Ti4C3P (P6_3/mmc) by r²SCAN => plasma frequency ω_p 3.63 eV, square root of the mean-square Fermi velocity 4.32 ×10⁵ m/s, ρ_0 × λ 17.1 ×10⁻¹⁶ Ω m², lowest plasma frequency ω_p 2.34 eV, largest intraband plasma frequency 4.12 eV, ρ × λ (best axis) 13.2 ×10⁻¹⁶ Ω m²
MgFe2SbO6 (P1) by r²SCAN+U => absolute value of eQV_zz/h at the antimony nucleus 24.8 MHz, highest ν_NQR(Sb) 7.32 MHz
C4H4CdN4O6 (P2_1/c) by r²SCAN+rVV10 => hole mass 24° off [101] 41 mₑ
YbPdF6 (ytterbium palladium fluoride) (R-3) by r²SCAN => enthalpy of formation -2.72 eV/atom